Computed values

With r2SCAN+rVV10, we obtain for tricarbonyl(1,3-cyclohexadiene)ruthenium adsorbed on a full inhibitor layer of butylphosphonic acid (bound by BuPO3H2 + OH* → PC4H10O3* + H2O; 3.4 per nm²) on amorphous SiO2 film surface with an areal OH density of 4.1/nm² (1.45 nm² periodic slab model) (remark: one patch of a glass that a learned potential made; the slab has a lower form) a minimum interatomic distance between O of the adsorbed molecule and H of the inhibitor layer of 2.46 Å, an elevation of the precursor's Ru above the highest non-hydrogen atom of the undisturbed layer of 0.2 Å and a net Bader charge on the adsorbed molecule of -0.01 e.